Simulation summary

Within HSE06 hybrid DFT, ordered Sn<sub>0.25</sub>Si<sub>0.75</sub> in P1 is found to have a calculated band gap of 1.2 eV.